Calculated properties

crystal & space group & case & method & formation energy per atom [eV/atom] \\
\hline
tetragonal MnCo$_{3}$Al$_{4}$ intermetallic & P4/mmm & - & PET-OMat-S (machine-learned potential) & -0.5 \\
A15 Ti$_{3}$Pd & - & - & MACE-MPA-0 (machine-learned potential) & -0.4 \\
half-Heusler YbPdSb & - & - & HSE & -0.9 \\
monoclinic Mg1 N2 Si1 & Cm & - & PET-OMAD-S+D3(BJ) (machine-learned potential) & -1.3 \\
orthorhombic Al1 Ga1 S2 Te1 & Pmm2 & (2,2) superlattice & r²SCAN & -0.9 \\
orthorhombic Nb$_{2}$CoIrNi$_{8}$ intermetallic & Pmn2$_{1}$ & (2,2) superlattice & PET-OMat-S (machine-learned potential) & -0.2 \\
trigonal Pt2 S2 Se1 Te1 & P3m1 & (1,1) superlattice & rev-vdW-DF2 & -0.4 \\
cubic lithium cobalt iridium silicide (LiCoIrSi) & F-43m & (1,1) superlattice & SevenNet-0 (machine-learned potential) & -0.5 \\